First-principles data

1. TaMoTeSe3, sheet: WC energy of formation -0.58 eV/atom
2. N2NbTi (001) surface [I41/amd, no. 141], thickness t = 6.4 Å: PBEsol surface energy 1.54 J/m2
3. face-centered cubic Pt, Ni_Pt, 6.25% Ni doping: LAK density of states within about 0.4 eV of the Fermi level 1.520 states/eV per atom
4. Cd4Se3Te [P3m1], neutral Se vacancy (site 1 of 3), 32-atom cell, from the pure elements: PBE defect formation energy 2.69 eV
5. SiC4 [R3m], neutral C vacancy (site 4 of 8), 40-atom cell, Si-rich: LDA (remark: doubtful: it includes the strain energy of another functional's geometry) defect formation energy 5.66 eV
6. B4Y [P4/mbm, no. 127], F_B (site 2 of 3), on 1 of 32 sublattice sites: LDA density of states within about 0.4 eV of the Fermi level 0.145 states/eV per atom
7. I2Pb [Cmce, no. 64], isolated sheet, 3 layers thick: rev-vdW-DF2 ionization energy 6.33 eV
8. CsI6RbSn [F-43m, no. 216]: revPBE energy of formation -0.95 eV/atom
9. CdCl4Sn [C2/m, no. 12], isolated sheet, 1 ML: rev-vdW-DF2 ionization energy 6.95 eV
10. IrLi2O6Re [R-3, no. 148]: PBE shear modulus (Hill average) 88.01 GPa, Young's modulus (Hill average) 223.1 GPa, elastic constant C11 277.0 GPa, elastic constant C12 77.83 GPa
11. rock-salt SSc (001) surface, thickness t = 12.9 Å: PBEsol density of states within about 0.2 eV of the Fermi level 0.511 states/eV per atom
12. Hg3S2Se (100) surface [I-4m2, no. 119], thickness t = 8.4 Å: PBE (remark: doubtful: it includes the strain energy of another functional's geometry) surface energy 0.20 J/m2